{"compound": "defect complex of N_O and F near the interface of amorphous SiO2 on amorphous InGaZnO4", "system": "6.5 Å into the amorphous InGaZnO4 from interface 1", "method": "HISS", "remark": "one site in one model; a metastable level in HSE06; includes a wider rearrangement of the stack; an unsure charge correction; its depth differs with its charge; the same calculation in HSE06 missed its lab check", "+2/+1 CTL referenced to the VBM of amorphous InGaZnO4 [eV]": 2.41}